At the DFT-PBEsol level, alpha-elemental magnesium ((11-20) biaxial strain, ε = -3.6%) (remark: without LO-TO splitting) shows an ω_max(Γ) of 281 cm⁻¹. When unstrained Mg (hcp, P63/mmc) is measured, the highest zone-centre phonon is 7.23 THz (290 K, Γ3+ mode, from force-constant fit to measured phonon data).